Computed values

1. amorphous SiO2 with 4.1 Si-CH3 per nm², surface Si atom (bonded to 2 O and C, and to O of the adsorbate; 1.8 Å below the adsorbate-free surface's top heavy atom) beside reacted tBuCOOH (turned into C6H13O2 (with CH3 from the slab, on Si)), coverage 0.69 per nm²: r2SCAN on r2SCAN+rVV10 geometries (remark: one small patch, and a learned potential made the glass; other products may be lower) Bader atomic charge q(Si) in the electronic ground state 3.12 e, Bader charge on Si in the core-hole state, including the charge of the hole 3.06 e
2. hydrogen-passivated Si(100)-2×1 surface with a single H on every dimer atom, surface Si atom (bonded to H and 2 Si, and to S of the adsorbate; 0.1 Å above the adsorbate-free surface's top heavy atom; one of 2 alike) beside adsorbed atomic S, adsorption density 0.85 nm⁻²: r2SCAN on r2SCAN+rVV10 geometries (remark: a bond of the surface opens) Bader atomic charge q(Si) in the electronic ground state 1.30 e, Bader charge on Si in the core-hole state, including the charge of the hole -0.02 e